Computed values

Crystal & Space group & System & Theory & Net spin moment of the cell [μB] & Largest spin moment on one atom [μB] \\
\hline
β-cristobalite SiO$_2$ & I-42d & substitutional bismuth on the silicon site, x_Bi = 12.5% & DFT-PBEsol & 1 & 0.156 \\